{"formula": "SrBi2O4(100) grown on TiO2(110) (P4_2/mnm)", "xc": "r²SCAN+rVV10", "work of separation [J/m²]": 0.639, "shortest distance across [Å]": 1.75, "interface dipole [eV]": -2.16}
{"formula": "R-3c Ba3W2O9(11-23) on C2/m Lu2Si2O7(010)", "xc": "r²SCAN+rVV10", "work of separation [J/m²]": 1.24, "shortest distance across [Å]": 2.01, "interface dipole [eV]": 0.529}
{"formula": "GaS(0001) grown on Si(110), fit 2", "xc": "r²SCAN+rVV10", "work of separation [J/m²]": 0.199, "shortest distance across [Å]": 3.41, "interface dipole [eV]": -0.183}
{"formula": "Fm-3m BaO(100) on F-43m GaN(100)", "xc": "r²SCAN+rVV10", "work of separation [J/m²]": 1.80, "shortest distance across [Å]": 1.87, "interface dipole [eV]": -2.47}
{"formula": "ZrSiS(001) grown on Ge2As2Te5(0001)", "xc": "r²SCAN+rVV10", "remark": "this method failed a lab check: work of separation", "work of separation [J/m²]": 0.355}
{"formula": "CoAl2O4(110) grown on Cu3VSe4(110)", "xc": "r²SCAN+rVV10", "work of separation [J/m²]": 1.04, "shortest distance across [Å]": 1.97, "interface dipole [eV]": 0.717}
{"formula": "cubic La(100) grown on BeO(10-10)", "xc": "r²SCAN+rVV10", "remark": "this method failed a lab check: work of separation", "work of separation [J/m²]": 0.924}
{"formula": "P21212 As2SO6(001) on P42/mnm MnF2(101)", "xc": "r²SCAN+rVV10", "work of separation [J/m²]": 0.442, "shortest distance across [Å]": 2.24, "interface dipole [eV]": -0.506}
{"formula": "monoclinic Ga2O3(100) grown on AlInN2(010) [wurtzite (10-10)]", "xc": "r²SCAN+rVV10", "work of separation [J/m²]": 1.59, "shortest distance across [Å]": 1.96, "interface dipole [eV]": 0.310}
{"formula": "HgCdTe2(100) [zincblende (110)] grown on LaGaO3(100)", "xc": "r²SCAN+rVV10", "work of separation [J/m²]": 0.616, "shortest distance across [Å]": 2.22, "interface dipole [eV]": 0.0638}
{"formula": "film of TiAl(101) on anti-rutile-type Ti2N(111)", "xc": "r²SCAN+rVV10", "work of separation [J/m²]": 3.14, "work of adhesion (at most twice the metal's surface energy) [J/m²]": 3.14, "contact angle [degrees]": 57.8, "spacing [Å]": 2.25}
{"formula": "ZrS(001) grown on RbSmSe2(11-20)", "xc": "r²SCAN+rVV10", "remark": "this method failed a lab check: work of separation", "work of separation [J/m²]": 0.471}
{"formula": "cubic ZnS(100) grown on Bi2MoO6(100)", "xc": "r²SCAN+rVV10", "work of separation [J/m²]": 1.14, "shortest distance across [Å]": 1.95, "interface dipole [eV]": 1.19}
{"formula": "Pa-3 SrN2O6(100) on Pnma Cs2S(001), fit 2", "xc": "r²SCAN+rVV10", "work of separation [J/m²]": 0.344, "shortest distance across [Å]": 2.93, "interface dipole [eV]": 1.80}
{"formula": "Si(110) grown on Bi2Sn2O7(110)", "xc": "r²SCAN+rVV10", "work of separation [J/m²]": 1.60, "shortest distance across [Å]": 1.64, "interface dipole [eV]": 0.130}
{"formula": "P6/mmm YCu5(11-21) on F-43m CdTe(110)", "xc": "r²SCAN+rVV10", "remark": "this method failed a lab check: work of separation", "work of separation [J/m²]": 1.43}
{"formula": "NaTmS2(10-14) grown on SrS(100)", "xc": "r²SCAN+rVV10", "work of separation [J/m²]": 0.421, "shortest distance across [Å]": 2.85, "interface dipole [eV]": 0.257}
{"formula": "NiAl(110) on TaN(10−10) (tungsten carbide structure)", "xc": "r²SCAN+rVV10", "work of separation [J/m²]": 1.75, "work of adhesion (at most twice the metal's surface energy) [J/m²]": 1.75, "contact angle [degrees]": 97.1, "spacing [Å]": 1.89}
{"formula": "P-3m1 CaMg2As2(10-11) on P-3m1 CaCd2As2(10-11)", "xc": "r²SCAN+rVV10", "work of separation [J/m²]": 1.33, "shortest distance across [Å]": 2.63, "interface dipole [eV]": -0.526}
{"formula": "HfIr3(111) grown on BaAgSb(0001)", "xc": "r²SCAN+rVV10", "remark": "this method failed a lab check: work of separation", "work of separation [J/m²]": 0.975}
{"formula": "SrNb2O6(010) grown on YNiSb(110)", "xc": "r²SCAN+rVV10", "work of separation [J/m²]": 1.16, "shortest distance across [Å]": 2.03, "interface dipole [eV]": -0.184}
{"formula": "Sr3As4(010) grown on ScAlN2(100) [wurtzite (11-20)]", "xc": "r²SCAN+rVV10", "work of separation [J/m²]": 0.933, "shortest distance across [Å]": 2.47, "interface dipole [eV]": -0.792}
{"formula": "Cr3Si(100) grown on Ru(0001)", "xc": "r²SCAN+rVV10", "work of separation [J/m²]": 5.35, "shortest distance across [Å]": 2.41, "contact potential [eV]": -0.655}
{"formula": "ScAs(100) grown on CdAs2(100)", "xc": "r²SCAN+rVV10", "remark": "this method failed a lab check: work of separation", "work of separation [J/m²]": 0.693}
{"formula": "Ru(0001) grown on LaSb(100)", "xc": "r²SCAN+rVV10", "work of separation [J/m²]": 2.55, "shortest distance across [Å]": 2.68, "contact potential [eV]": 1.20}
{"formula": "MgPd(110) grown on GaSb(110)", "xc": "r²SCAN+rVV10", "remark": "this method failed a lab check: work of separation", "work of separation [J/m²]": 1.42}
{"formula": "Si2N2O(110) grown on TiO2(110) (P4_2/mnm)", "xc": "r²SCAN+rVV10", "work of separation [J/m²]": 1.47, "shortest distance across [Å]": 1.65, "interface dipole [eV]": 1.11}
{"formula": "film of Sb(0001) on TaN-terminated TaN(0001) (ε-TaN type)", "xc": "r²SCAN+rVV10", "work of separation [J/m²]": 0.670, "work of adhesion (at most twice the metal's surface energy) [J/m²]": 0.601, "contact angle [degrees]": 0, "spacing [Å]": 2.77}
{"formula": "Im-3m Nb(100) on R-3c Ga2O3(01-12)", "xc": "r²SCAN+rVV10", "remark": "this method failed a lab check: work of separation", "work of separation [J/m²]": 2.81}
{"formula": "P-3m1 SiTe2(0001) on P-3m1 PtS2(0001)", "xc": "r²SCAN+rVV10", "remark": "this method failed a lab check: work of separation", "work of separation [J/m²]": 0.294}
{"formula": "RbTmS2(10-14) grown on As2S3(010)", "xc": "r²SCAN+rVV10", "work of separation [J/m²]": 0.378, "shortest distance across [Å]": 3.16, "interface dipole [eV]": -0.828}
{"formula": "NbAu2(11-20) grown on MgS(100)", "xc": "r²SCAN+rVV10", "remark": "this method failed a lab check: work of separation", "work of separation [J/m²]": 1.19}